First-principles data

Within DFT-r2SCAN, an In atom (bonded to 6 O at 2.07 to 2.28 Å) in amorphous In-Zn oxide (In:Zn = 5:1) (defect-free, quenched sample 3) (remark: such values missed their lab check, which had only other elements; a learned potential made the glass; the sign means little, as η is near 1) is found to have a ¹¹⁵In NMR quadrupolar coupling parameter C_Q of 146 MHz and an EFG asymmetry parameter η of 0.94.

The ligand transfer F* + ZrCl4 → Cl* + ZrFCl3, which hands Cl to a top La atom (originally bonded to 9 F) on (0001)-oriented LaF3 surface (1.33 nm² slab cell) was studied in transition-state theory on r²SCAN+rVV10 (remark: this method missed its lab check on barriers; a higher saddle may lie on the way; a lower path may exist; the products lie above the transition state), where its log10 of the first-order rate constant in s⁻¹ for reaction of the adsorbed reactant at 150 °C equals 5.4, its log10 of the first-order rate constant in s⁻¹ for reaction of the adsorbed reactant at 250 °C equals 6.8 and its log10 of the first-order rate constant in s⁻¹ for reaction of the adsorbed reactant at 350 °C equals 7.7.

Within r²SCAN + T-matrix and Boltzmann transport, vanadium substituting for carbon in β-carborundum (1 × 10²⁰ defects per cm³ in the +1 charge state, 2 unpaired spins each, vanadium displaced to an interstitial-like position next to its vacated site, excluding scattering by free carriers) (remark: this method missed its lab check on dopants that give free carriers; the defect's scattering is probably a little low; leaves out scattering by the defect's spin or reorientation; may not be converged in the phonon mesh) is found to have a lattice thermal conductivity reduction at room temperature of 67 % and an extra thermal resistivity at room temperature of 4.0 m K/kW.

Within HSE06-D3//r²SCAN+rVV10, SiH3(NiPr2) adsorbed on GaN(0001), with NH2 on three in four of the top Ga atoms and NH3 on the rest (coverage 0.95 per nm², intact) (remark: not checked against measurements; the slab has an unscreened polarization field) is found to have an adsorption energy, negative when adsorption is favourable of -0.56 eV.

Within r²SCAN+rVV10 on rev-vdW-DF2 geometries, an ordered monolayer of the aminosilane C10H12F5NSi (O-H* + R-SiMe2(NMe2) → O-SiMe2R* + HNMe2, R = pentafluorophenyl) on silanol-terminated alpha-quartz SiO2(0001) (9.7 OH nm⁻², all geminal) (coverage 1.95 molecules nm⁻², 2 per surface cell) (remark: not checked against measurements) is found to have a grafting energy per molecule from the vapour onto the ungrafted surface (favourable when negative) of -0.96 eV.

Within HSE06 (partly with r²SCAN force constants) + T-matrix and Boltzmann transport, Pd_Ga in monoclinic gallium sesquioxide (octahedrally coordinated Ga site, q = +1, without phonon-carrier scattering, orientation-averaged) (remark: the same calculation in r2SCAN missed its lab check on dopants that give free carriers; the defect's scattering is probably a little low) is found to have a 300 K lattice thermal conductivity at a defect density of 1E17 cm-3 of 16.2 W/(m·K), a lattice thermal conductivity κ_L (300 K, 1e18 defects/cm³) of 16.2 W/(m·K), a lattice thermal conductivity at room temperature for a defect concentration of 1 × 10¹⁹ cm⁻³ of 16.2 W/(m·K), a 300 K lattice thermal conductivity at a defect density of 1E20 cm-3 of 15.5 W/(m·K) and a lattice thermal conductivity κ_L (300 K, 1e21 defects/cm³) of 11.7 W/(m·K).

Within DFT-r2SCAN, SrF2 in Fm-3m (fluorite-type structure, in tension along [110], other stresses relaxed) (remark: past the first instability in r2SCAN) is found to have a stored elastic energy at 15% elongation of 81.8 meV/atom, a stored elastic energy at 17.5% elongation of 106.2 meV/atom, a stored elastic energy at 20% elongation of 131.8 meV/atom, a stored elastic energy at 22.5% elongation of 158.4 meV/atom, a stored elastic energy at 25% elongation of 185.4 meV/atom and a stored elastic energy at 27.5% elongation of 212.4 meV/atom.

An O atom (bonded to 3 In; 3.08 Å from the defect) at an O vacancy holding one H (charge -1; as H on metal; the missing O was bonded to 4 In; nearest metals In at 1.7 Å, In at 1.9 Å, In at 2.6 Å, In at 2.6 Å and In at 4.0 Å) in a-In–Ga–Zn–O with cation ratio In:Ga:Zn = 10:1:1 was studied in DFT-r2SCAN (remark: not checked against measurements; a learned potential made the glass; it may ionize in a larger cell; metals trap two of the electrons, and in HSE06 such forms are almost never as stable as charge +1; without the cell's charged background, about 0.2 eV higher per unit of positive charge; with the core hole its sign may differ), where its initial-state O 1s core-level shift (CLS) from the mean O binding energy in the defect-free film equals -0.30 eV and its initial-state contribution to the O 1s binding energy shift, referenced to the same atom with no defect present equals -0.03 eV.

the reaction CoCp(CO)2* → Co(CO)2* + (Cp)* on Co/Si-terminated CoSi(100) precovered with 1.9 (Cp) per nm² (slab cell with a surface area of 1.56 nm²) was studied in r²SCAN+rVV10//rev-vdW-DF2 (remark: the same calculation in rev-vdW-DF2 missed its lab check on clean surfaces' barriers; the energy of spin polarization is rev-vdW-DF2's; an adsorbed state may be short-lived; the barrier may be far too high, as the path may not begin at the reactant's lowest pose; the slab's lower magnetic state isn't used), where its activation energy from the adsorbed reactant equals 0.91 eV.

Within r²SCAN+rVV10//rev-vdW-DF2, Al(EtCp) adsorbed on Al-terminated Ni2Al3(10-11) (remark: the same calculation in rev-vdW-DF2 missed its lab check) is found to have a surface binding energy of the adsorbate, E_b (negative if bound) of -2.13 eV and an E_f [reference phases: Al(s), CH4(g), H2(g)] of 6.92 eV.

MgZnO2 (Pmc21) with In on 3.12% of the Mg sites (6.6×10²⁰ cm⁻³) (ordered alloy, periodic array of neutral dopants, at the undoped r2SCAN lattice, no spin-orbit coupling) was studied in LAK on r²SCAN geometries (remark: not checked against measurements), where its host-core-aligned shift of the valence band maximum (VBM) with doping equals -0.016 eV, its retained spectral weight at the valence band maximum (VBM) equals 97 %, its fraction of the valence band edge state on indium equals 0.0 %, its CBM shift upon doping, with host-core alignment equals -0.172 eV, its unfolded spectral weight of the conduction band minimum equals 94 % and its indium character of the conduction band edge equals 8.5 %.

Within ωB97M-V/SMD//B3LYP-D4, N(CH3)4⁺-assisted Ge–Si cleavage by aqueous OH⁻ in the GeH2(OH)-SiH3 model of SiGe (1 M pre-complexed etchant, +3 explicit H2O, associative route) (remark: this method missed its lab check; ωB97M-V's barriers for Ge and SiGe are far above those from measured etch rates) is found to have a gas-phase electronic contribution to the activation free energy at 25 °C of -56.3 kJ/mol, a solvation contribution to the Gibbs free energy of activation (implicit solvent, 25 °C) of 74.7 kJ/mol, a ZPE part of the Gibbs barrier (25 °C) of 10.8 kJ/mol, a thermal enthalpy contribution to the Gibbs free energy of activation at 25 °C of -0.5 kJ/mol and a −TΔS‡ at 25 °C of 54.2 kJ/mol.

A Sn atom (bonded to 4 N, and to Si and Ni of the surface) of intact adsorbed Sn(NMe2)4 on clean (010)-oriented NiSi surface (Pnma convention, b shorter than a and c) (surface coverage 0.44 nm⁻²) was studied in PBEsol ΔSCF on r²SCAN+rVV10 geometries (remark: its lab check passed, but had no case like this; the thin slab distorts; the surface is metastable, as it has a lower form; its calibration, in a metal, may not carry over; at best metastable, as a reacted form is lower), where its Sn 3d5/2 binding energy (referenced to the Fermi level, calibrated to one measured line) equals 485.08 eV.

An F atom (bonded to C; F-C 1.37 Å; one of 3 alike) of intact adsorbed hexafluoroacetylacetone (enol) on bare MgO (100) substrate (surface coverage 0.71 nm⁻²) was studied in HSE06 ΔSCF on r²SCAN+rVV10 geometries (remark: its lab check passed, but had no case like this; at best metastable, as a reacted form is lower; a bond of the surface opens), where its E_B(F 1s) (adsorbate-free surface E_vac = 0, calibrated to one experimental line) equals 692.19 eV.

Vanadium (V, which isn't a vacancy) on Ge's site in rutile GeO2 in P42/mnm (charge -1, spin 1, about D2h symmetry, nucleus: V with 6 O at 1.97 Å, part of the defect and with the most spin) was studied in DFT-HSE06, where its Voronoi atomic spin population ρ equals 1.821 electrons, its site-projected net spin of s character (PAW sphere) equals 0.011 electrons, its spin-up minus spin-down p occupation in the atom's PAW sphere equals 0.015 electrons and its d-orbital spin population in the atom's PAW sphere equals 1.808 electrons.

Within r²SCAN-D4/SMD//B3LYP-D4, H3PO4-assisted hydrolysis of the Si–N bond in the SiCN cluster model SiF3-NHCH3 in aqueous solution (plus 3 explicit H2O, etchant conc. 1 M, proceeding associatively) (remark: this method missed its lab check; ωB97M-V's Si-N barriers are far below those from measured etch rates) is found to have a free energy of activation ΔG_act (25 °C, max. rise from reactants or any prior minimum) of 54.3 kJ/mol and a log10 of the pseudo-first-order Eyring rate constant per bond in s⁻¹ at 25 °C and 1 mol/L etchant of 3.3.